Calculations on BaAu2ZnGa in I-4m2 with DFT-r2SCAN (remark: metallic, and in good metals electrons carry most of the heat) yield a Wiedemann–Franz estimate of the electron thermal conductivity in PBEsol at 300 K of 23 W/(m·K), a B/G ratio of 4.74, a compressional wave velocity of 2.92 km s⁻¹, a transverse sound velocity of 1.19 km s⁻¹, a Debye velocity of 1.34 km s⁻¹, a T$_D$ of 141 K and a κ$_{min}$ of 0.36 W/(m·K).